{"compound": "P segregated at the Σ5 (210)[001] symmetric tilt grain boundary in bcc W", "system": "one solute per 0.90 nm² of boundary area", "method": "PBEsol", "remark": "only its sign in r2SCAN was checked against measurements; may depend strongly on the coverage", "Rice-Wang change in the work of separation per solute atom (negative if embrittling) (solute left where the cleavage finds it) [eV]": -0.82}